Computed values

## free-standing 2H-MoSe₂ monolayer with Ni at the Se site
rev-vdW-DF2 results
remark: a lower bound, as the guest's own compounds aren't counted; not checked against measurements
formation energy at q = 0 under molybdenum-rich conditions with face-centered cubic nickel as the Ni source: 2.14 eV
formation energy at q = 0 under selenium-rich conditions with face-centered cubic nickel as the Ni source: 3.07 eV

## Cr_W-V_S defect pair in a free-standing 2H-WS₂ monolayer
rev-vdW-DF2 results
remark: its spin or shape changed in this method; not checked against measurements
formation energy when neutral (from bcc Cr, bcc W and α-S): 3.47 eV

## Rh_Pt in free-standing monolayer 1T-PtSe₂
r2SCAN+rVV10 results
remark: a lower bound, as the guest's own compounds aren't counted; not checked against measurements
formation energy at q = 0 under platinum-rich conditions with face-centered cubic rhodium as the Rh source: 0.60 eV
formation energy at q = 0 under selenium-rich conditions with face-centered cubic rhodium as the Rh source: -0.46 eV

## free-standing 2H-MoS₂ monolayer with Fe at the Mo site
rev-vdW-DF2 results
remark: not checked against measurements
E_f (q = 0) relative to bcc Fe and bcc Mo: 3.00 eV

## free-standing 2H-WSe₂ monolayer with Br at the Se site
rev-vdW-DF2 results
remark: a lower bound, as the guest's own compounds aren't counted; not checked against measurements
defect formation energy in the neutral charge state, W-rich limit, elemental solid Br reference: 1.06 eV
defect formation energy in the neutral charge state, Se-rich limit, elemental solid Br reference: 1.80 eV

## an adatom of O on free-standing monolayer PdSe2 (pentagonal)
HSE06 results
remark: a hybrid suits the metal reservoir poorly; not checked against measurements
E_form (neutral, from O₂ gas): -0.06 eV

## Nb_Mo-V_Te defect pair in a free-standing 2H-MoTe₂ monolayer
HSE06 results
remark: not checked against measurements
formation energy when neutral (from bcc Nb, bcc Mo and solid Te): 1.86 eV

## an adatom of Pd on free-standing monolayer 1T-HfS2
r2SCAN+rVV10 results
remark: not checked against measurements
E_f(q = 0), μ_Pd = μ(fcc Pd): 0.74 eV